KCdP (space group P-6m2), element: K by r2SCAN, harmonic → lowest zone-centre optical mode frequency calculated with r2SCAN (negative if imaginary) 93 1/cm, max. phonon frequency at q = 0 (r2SCAN, without NAC) 276 1/cm, r2SCAN minimum phonon frequency ω_min over cell-doubling modes (< 0 if imaginary) 41 1/cm, wavenumber of the largest imaginary mode at the r²SCAN level (written as negative, 0 if absent) 0 1/cm, phonon cutoff frequency from r2SCAN 332 1/cm, ⟨ω_ph⟩ (r2SCAN) 141 1/cm
Al1 Cr1 F6 K2 (space group Fm-3m) by r2SCAN+U → total magnetic moment per atom 0.50 Bohr magnetons per atom
Al2 Ca1 O4 (space group P2/m) by r2SCAN meta-GGA → crystal density 3.48 g/cm3, cohesive energy per atom 6.17 eV/atom [experiment: Al2 Ca1 O4 (monoclinic, P21/c): density = 2.98 g/cm³ (298 K)]
Cd3 O5 Ti1 (space group P3m1) by HSE06 hybrid DFT → computed min. direct gap 2.05 eV, crystal density 6.80 g/cm3, energy above the convex hull of competing phases 110 meV/atom